Formula	System	Functional	Remark	Nuclear quadrupole coupling constant C_Q of ¹⁷O [MHz]
amorphous InGaZnO4 cooled from the melt at 3 K/ps	O atom (bonded to 4 In; 3.59 Å from the defect) at an O vacancy holding two H (charge +2; as one H on metal and a hydroxyl; the missing O was bonded to 1 In, 1 Ga and 2 Zn; nearest metals Ga at 1.9 Å, Zn at 2.1 Å, Zn at 2.5 Å, In at 2.6 Å and Ga at 3.5 Å)	LAK on r2SCAN geometries	such values missed their lab check; a learned potential made the glass; includes a lasting rearrangement of the glass	1.49